Computed values

[HSE06 hybrid DFT] N vacancy near the interface of SiO₂ on polar GaN surfaces, in GaN, 1.3 Å from interface 1 (GaN (0001), Ga face, against SiO₂), 4 Ga neighbours (remark: one site in one model; one charge is only metastable; this method missed its lab check): thermodynamic charge-state transition energy (-2/-3) from the valence band top of GaN = 4.22 eV, thermodynamic transition level (-2/-3), energy below the conduction band edge of GaN = -1.01 eV, ε(-2/-3) − E_VBM, a-SiO₂ = 5.25 eV, trap level (-2/-3) below E_C of a-SiO₂ = 2.22 eV